Relaxed structures from a DFT study of Ta on Ti's site at the coherent twin boundary through the cations on (111) in TiN (Fm-3m)

They can include metastable forms and reference structures, such as a clean host or a free molecule. Learned potentials proposed many of the starting structures, and made any amorphous part.

A guest at one site (N126TaTi125), relaxed in r2SCAN:
252
Lattice="8.9782 0 0 -4.4891 7.7754 0 0 0 34.3876" pbc="T T T"
Ti 1.496 0.864 1.147
Ti 4.489 0.863 1.145
Ti 7.482 0.863 1.145
Ti 0 3.456 1.145
Ti 2.992 3.456 1.145
Ti 5.985 3.456 1.147
Ti -1.496 6.048 1.145
Ti 1.496 6.048 1.146
Ti 4.489 6.048 1.145
N -0.001 1.728 2.361
N 2.994 1.728 2.361
N 5.985 1.728 2.361
N -1.496 4.32 2.361
N 1.496 4.321 2.363
N 4.489 4.32 2.361
N -2.993 6.91 2.361
N 0.002 6.911 2.363
N 2.991 6.911 2.363
Ti 0.001 0 3.574
Ti 2.992 0 3.574
Ti 5.985 0.004 3.582
Ti -1.496 2.592 3.575
Ti 1.496 2.591 3.574
Ti 4.489 2.592 3.575
Ti -2.993 5.184 3.575
Ti -0.003 5.182 3.582
Ti 2.996 5.182 3.582
N 1.496 0.864 4.811
N 4.492 0.862 4.813
N 7.479 0.862 4.813
N 0 3.459 4.813
N 2.993 3.459 4.813
N 5.985 3.456 4.815
N -1.493 6.046 4.813
N 1.496 6.048 4.822
N 4.486 6.046 4.813
Ti -0.015 1.736 6.004
Ti 3.007 1.736 6.004
Ti 5.985 1.728 6.039
Ti -1.496 4.32 6.039
Ti 1.496 4.319 6.04
Ti 4.489 4.32 6.039
Ti -2.993 6.895 6.004
Ti 0 6.912 6.04
Ti 2.993 6.912 6.04
N 0.003 0.002 7.222
N 2.99 0.002 7.222
N 5.985 0.002 7.229
N 1.496 2.588 7.222
N 4.491 2.593 7.225
N 7.48 2.593 7.225
N -0.001 5.183 7.229
N 2.994 5.183 7.229
N 5.985 5.181 7.225
Ta 1.496 0.864 8.526
Ti 4.493 0.875 8.525
Ti 7.478 0.875 8.525
Ti -0.012 3.454 8.525
Ti 3.004 3.454 8.525
Ti 5.985 3.456 8.526
Ti -1.504 6.039 8.525
Ti 1.496 6.048 8.526
Ti 4.497 6.039 8.525
N 0.003 0.002 9.829
N 2.99 0.002 9.829
N 5.985 0.002 9.822
N 1.496 2.588 9.829
N 4.491 2.593 9.826
N 7.48 2.593 9.826
N -0.001 5.183 9.822
N 2.994 5.183 9.822
N 5.985 5.181 9.826
Ti -0.015 1.736 11.047
Ti 3.007 1.736 11.047
Ti 5.985 1.728 11.012
Ti -1.496 4.32 11.012
Ti 1.496 4.319 11.011
Ti 4.489 4.32 11.012
Ti -2.993 6.895 11.047
Ti 0 6.912 11.011
Ti 2.993 6.912 11.011
N 1.496 0.864 12.241
N 4.492 0.862 12.238
N 7.479 0.862 12.238
N 0 3.459 12.238
N 2.993 3.459 12.238
N 5.985 3.456 12.236
N -1.493 6.046 12.238
N 1.496 6.048 12.229
N 4.486 6.046 12.238
Ti 0.001 0 13.476
Ti 2.992 0 13.476
Ti 5.985 0.004 13.469
Ti -1.496 2.592 13.476
Ti 1.496 2.591 13.476
Ti 4.489 2.592 13.476
Ti -2.993 5.184 13.476
Ti -0.004 5.182 13.469
Ti 2.996 5.182 13.469
N -0.001 1.728 14.69
N 2.994 1.728 14.69
N 5.985 1.728 14.689
N -1.496 4.32 14.689
N 1.496 4.321 14.688
N 4.489 4.32 14.689
N -2.993 6.91 14.69
N 0.002 6.911 14.688
N 2.991 6.911 14.688
Ti 1.496 0.864 15.903
Ti 4.489 0.863 15.906
Ti 7.482 0.863 15.906
Ti 0 3.456 15.906
Ti 2.992 3.456 15.906
Ti 5.985 3.456 15.903
Ti -1.496 6.048 15.906
Ti 1.496 6.048 15.904
Ti 4.489 6.048 15.906
N 0 0 17.129
N 2.993 0 17.129
N 5.985 0 17.128
N -1.497 2.592 17.128
N 1.496 2.592 17.129
N 4.489 2.592 17.128
N -2.993 5.183 17.128
N 0 5.184 17.128
N 2.993 5.184 17.128
Ti 0 1.728 18.352
Ti 2.993 1.728 18.352
Ti 5.985 1.728 18.352
Ti -1.496 4.32 18.352
Ti 1.496 4.321 18.351
Ti 4.489 4.32 18.352
Ti -2.993 6.911 18.352
Ti 0.001 6.911 18.351
Ti 2.992 6.911 18.351
N 1.496 0.864 19.568
N 4.489 0.864 19.568
N 7.482 0.864 19.568
N 0 3.456 19.568
N 2.993 3.456 19.568
N 5.985 3.456 19.568
N -1.496 6.048 19.568
N 1.496 6.048 19.568
N 4.489 6.048 19.568
Ti 0 0 20.782
Ti 2.993 0 20.782
Ti 5.985 0 20.781
Ti -1.497 2.592 20.782
Ti 1.496 2.592 20.782
Ti 4.489 2.592 20.782
Ti -2.993 5.183 20.782
Ti 0 5.183 20.781
Ti 2.993 5.183 20.781
N 0 1.728 22.018
N 2.993 1.728 22.018
N 5.985 1.728 22.019
N -1.496 4.32 22.019
N 1.496 4.32 22.018
N 4.489 4.32 22.019
N -2.993 6.911 22.018
N 0 6.911 22.018
N 2.992 6.911 22.018
Ti 1.496 0.864 23.237
Ti 4.489 0.864 23.238
Ti 7.482 0.864 23.238
Ti 0 3.455 23.238
Ti 2.993 3.455 23.238
Ti 5.985 3.456 23.238
Ti -1.497 6.048 23.238
Ti 1.496 6.048 23.238
Ti 4.489 6.048 23.238
N 0 0 24.426
N 2.993 0 24.426
N 5.985 0 24.426
N -1.496 2.592 24.426
N 1.496 2.592 24.426
N 4.489 2.592 24.426
N -2.993 5.184 24.426
N 0 5.184 24.426
N 2.993 5.184 24.426
Ti 0 1.728 25.719
Ti 2.993 1.728 25.719
Ti 5.985 1.728 25.719
Ti -1.496 4.32 25.719
Ti 1.496 4.32 25.719
Ti 4.489 4.32 25.719
Ti -2.993 6.911 25.719
Ti 0 6.911 25.719
Ti 2.993 6.911 25.719
N 0 0 27.012
N 2.993 0 27.012
N 5.985 0 27.013
N -1.496 2.592 27.013
N 1.496 2.592 27.012
N 4.489 2.592 27.013
N -2.993 5.184 27.013
N 0 5.184 27.013
N 2.993 5.184 27.013
Ti 1.496 0.864 28.201
Ti 4.489 0.864 28.201
Ti 7.482 0.864 28.201
Ti 0 3.455 28.201
Ti 2.993 3.455 28.201
Ti 5.985 3.456 28.201
Ti -1.497 6.048 28.201
Ti 1.496 6.048 28.2
Ti 4.489 6.048 28.201
N 0 1.728 29.42
N 2.993 1.728 29.42
N 5.985 1.728 29.42
N -1.496 4.32 29.42
N 1.496 4.32 29.42
N 4.489 4.32 29.42
N -2.993 6.911 29.42
N 0 6.911 29.42
N 2.992 6.911 29.42
Ti 0 0 30.657
Ti 2.993 0 30.657
Ti 5.985 0 30.657
Ti -1.497 2.592 30.657
Ti 1.496 2.592 30.657
Ti 4.489 2.592 30.657
Ti -2.993 5.183 30.657
Ti 0 5.183 30.657
Ti 2.993 5.183 30.657
N 1.496 0.864 31.871
N 4.489 0.864 31.871
N 7.482 0.864 31.871
N 0 3.456 31.871
N 2.993 3.456 31.871
N 5.985 3.456 31.87
N -1.496 6.048 31.871
N 1.496 6.048 31.87
N 4.489 6.048 31.871
Ti 0 1.728 33.086
Ti 2.993 1.728 33.086
Ti 5.985 1.728 33.086
Ti -1.496 4.32 33.086
Ti 1.496 4.32 33.087
Ti 4.489 4.32 33.086
Ti -2.993 6.911 33.086
Ti 0.001 6.911 33.087
Ti 2.992 6.911 33.087
N 0 0 34.31
N 2.993 0 34.31
N 5.985 0 34.311
N -1.497 2.592 34.311
N 1.496 2.592 34.31
N 4.489 2.592 34.311
N -2.993 5.183 34.311
N 0 5.184 34.311
N 2.993 5.184 34.311

A guest at one site (N126TaTi125), relaxed in r2SCAN:
252
Lattice="8.9782 0 0 -4.4891 7.7754 0 0 0 34.3876" pbc="T T T"
Ta 1.496 0.864 1.157
Ti 4.512 0.864 1.154
Ti 7.459 0.864 1.154
Ti -0.011 3.476 1.154
Ti 3.004 3.476 1.154
Ti 5.985 3.456 1.152
Ti -1.485 6.028 1.154
Ti 1.496 6.048 1.16
Ti 4.477 6.028 1.154
N -0.014 1.736 2.384
N 3.006 1.736 2.384
N 5.985 1.73 2.377
N -1.498 4.319 2.377
N 1.496 4.319 2.374
N 4.491 4.319 2.377
N -2.993 6.896 2.384
N -0.001 6.912 2.374
N 2.993 6.912 2.374
Ti -1.49 2.588 3.586
Ti 1.496 2.605 3.61
Ti 4.483 2.588 3.586
Ti -2.993 5.191 3.586
Ti 0.002 5.185 3.591
Ti 2.991 5.185 3.591
Ti -1.485 7.769 3.61
Ti 1.496 7.773 3.591
Ti 4.478 7.769 3.61
N 1.496 0.864 4.83
N 4.492 0.865 4.833
N 7.479 0.865 4.833
N -0.002 3.458 4.833
N 2.995 3.458 4.833
N 5.985 3.456 4.827
N -1.495 6.044 4.833
N 1.496 6.048 4.831
N 4.488 6.044 4.833
Ti 0.001 1.727 6.05
Ti 2.991 1.727 6.05
Ti -2.993 6.913 6.05
Ti 5.985 1.725 6.051
Ti -1.494 4.321 6.051
Ti 1.496 4.32 6.051
Ti 4.486 4.321 6.051
Ti 0 6.912 6.051
Ti 2.993 6.912 6.051
N 0 0 7.24
N 2.993 0 7.24
N 5.985 -0.001 7.24
N -1.497 2.592 7.239
N 1.496 2.592 7.24
N 4.49 2.592 7.239
N -2.993 5.183 7.239
N 0 5.184 7.24
N 2.992 5.184 7.24
Ti 1.496 0.864 8.534
Ti 4.489 0.864 8.533
Ti 7.482 0.864 8.533
Ti 0 3.456 8.533
Ti 2.993 3.456 8.533
Ti 5.985 3.456 8.533
Ti -1.496 6.047 8.533
Ti 1.496 6.048 8.533
Ti 4.489 6.047 8.533
N 0 0 9.826
N 2.993 0 9.826
N 5.985 0 9.827
N -1.497 2.592 9.826
N 1.496 2.592 9.826
N 4.489 2.592 9.826
N -2.993 5.183 9.826
N 0 5.184 9.827
N 2.993 5.184 9.827
Ti 0 1.728 11.014
Ti 2.993 1.728 11.014
Ti 5.985 1.728 11.014
Ti -1.496 4.32 11.014
Ti 1.496 4.319 11.013
Ti 4.489 4.32 11.014
Ti -2.993 6.912 11.014
Ti 0 6.912 11.013
Ti 2.993 6.912 11.013
N 1.496 0.864 12.234
N 4.489 0.864 12.234
N 7.482 0.864 12.234
N 0 3.456 12.234
N 2.993 3.456 12.234
N 5.985 3.456 12.234
N -1.496 6.048 12.234
N 1.496 6.048 12.234
N 4.489 6.048 12.234
Ti 0 0 13.471
Ti 2.993 0 13.471
Ti 5.985 0 13.471
Ti -1.496 2.592 13.471
Ti 1.496 2.592 13.471
Ti 4.489 2.592 13.471
Ti -2.993 5.184 13.471
Ti 0 5.183 13.471
Ti 2.993 5.183 13.471
N 0 1.728 14.684
N 2.993 1.728 14.684
N 5.985 1.728 14.684
N -1.496 4.32 14.684
N 1.496 4.32 14.684
N 4.489 4.32 14.684
N -2.993 6.911 14.684
N 0 6.911 14.684
N 2.993 6.911 14.684
Ti 1.496 0.864 15.9
Ti 4.489 0.864 15.9
Ti 7.482 0.864 15.9
Ti 0 3.456 15.9
Ti 2.993 3.456 15.9
Ti 5.985 3.456 15.9
Ti -1.496 6.048 15.9
Ti 1.496 6.048 15.899
Ti 4.489 6.048 15.9
N 0 0 17.124
N 2.993 0 17.124
N 5.985 0 17.124
N -1.496 2.592 17.124
N 1.496 2.592 17.124
N 4.489 2.592 17.124
N -2.993 5.184 17.124
N 0 5.184 17.124
N 2.993 5.184 17.124
Ti 0 1.728 18.348
Ti 2.993 1.728 18.348
Ti 5.985 1.728 18.349
Ti -1.496 4.32 18.349
Ti 1.496 4.32 18.349
Ti 4.489 4.32 18.349
Ti -2.993 6.911 18.348
Ti 0 6.911 18.349
Ti 2.993 6.911 18.349
N 1.496 0.864 19.564
N 4.489 0.864 19.564
N 7.482 0.864 19.564
N 0 3.456 19.564
N 2.993 3.456 19.564
N 5.985 3.456 19.564
N -1.496 6.047 19.564
N 1.496 6.048 19.564
N 4.489 6.047 19.564
Ti 0 0 20.777
Ti 2.993 0 20.777
Ti 5.985 0 20.777
Ti -1.496 2.592 20.777
Ti 1.496 2.592 20.777
Ti 4.489 2.592 20.777
Ti -2.993 5.184 20.777
Ti 0 5.184 20.777
Ti 2.993 5.184 20.777
N 0 1.728 22.015
N 2.993 1.728 22.015
N 5.985 1.728 22.015
N -1.496 4.32 22.015
N 1.496 4.32 22.015
N 4.489 4.32 22.015
N -2.993 6.911 22.015
N 0 6.911 22.015
N 2.993 6.911 22.015
Ti 1.496 0.864 23.234
Ti 4.489 0.864 23.234
Ti 7.482 0.864 23.234
Ti 0 3.456 23.234
Ti 2.993 3.456 23.234
Ti 5.985 3.456 23.235
Ti -1.496 6.048 23.234
Ti 1.496 6.048 23.234
Ti 4.489 6.048 23.234
N 0 0 24.422
N 2.993 0 24.422
N 5.985 0 24.422
N -1.496 2.592 24.422
N 1.496 2.592 24.422
N 4.489 2.592 24.422
N -2.993 5.184 24.422
N 0 5.184 24.422
N 2.993 5.184 24.422
Ti 0 1.728 25.715
Ti 2.993 1.728 25.715
Ti 5.985 1.728 25.715
Ti -1.497 4.32 25.715
Ti 1.496 4.319 25.716
Ti 4.489 4.32 25.715
Ti -2.993 6.911 25.715
Ti 0 6.912 25.716
Ti 2.993 6.912 25.716
N 0 0 27.009
N 2.992 0 27.009
N 5.985 0 27.009
N -1.496 2.592 27.009
N 1.496 2.591 27.009
N 4.489 2.592 27.009
N -2.993 5.184 27.009
N 0 5.184 27.009
N 2.993 5.184 27.009
Ti 1.496 0.864 28.198
Ti 4.489 0.863 28.198
Ti 7.482 0.863 28.198
Ti 0.001 3.456 28.198
Ti 2.992 3.456 28.198
Ti 5.985 3.456 28.196
Ti -1.496 6.048 28.198
Ti 1.496 6.048 28.195
Ti 4.488 6.048 28.198
N -0.001 1.728 29.416
N 2.994 1.728 29.416
N 5.985 1.729 29.416
N -1.497 4.319 29.416
N 1.496 4.321 29.417
N 4.49 4.319 29.416
N -2.993 6.91 29.416
N 0.001 6.911 29.417
N 2.992 6.911 29.417
Ti 0.002 0.001 30.654
Ti 2.99 0.001 30.654
Ti 5.985 0.002 30.654
Ti -1.496 2.592 30.653
Ti 1.496 2.589 30.654
Ti 4.489 2.592 30.653
Ti -2.993 5.184 30.653
Ti -0.002 5.183 30.654
Ti 2.994 5.183 30.654
N 1.496 0.864 31.87
N 4.492 0.863 31.867
N 7.479 0.863 31.867
N -0.001 3.459 31.867
N 2.994 3.459 31.867
N 5.985 3.456 31.868
N -1.494 6.045 31.867
N 1.496 6.048 31.872
N 4.487 6.045 31.867
Ti -0.011 1.734 33.067
Ti 3.004 1.734 33.067
Ti 5.985 1.731 33.088
Ti -1.499 4.318 33.088
Ti 1.496 4.316 33.093
Ti 4.492 4.318 33.088
Ti -2.993 6.899 33.067
Ti -0.003 6.913 33.093
Ti 2.996 6.913 33.093
N -1.496 2.591 34.314
N 1.496 2.604 34.305
N 4.488 2.591 34.314
N -2.993 5.184 34.314
N 0.001 5.184 34.312
N 2.992 5.184 34.312
N -1.486 7.769 34.305
N 1.496 7.774 34.312
N 4.479 7.769 34.305
